## Rb2AuCuTe2, (100) film, about 8 Å thick (on the ordered crystal's own axes), with Tl for the outermost Rb
HISS results
share of 589 nm light that the free film absorbs: 9.000 %
share of 193 nm light that the free film absorbs: 7.898 %

## Ca5Pd2 (C2/c), (001) surface, 3.8 Å film
r2SCAN meta-GGA results
work function: 2.69 eV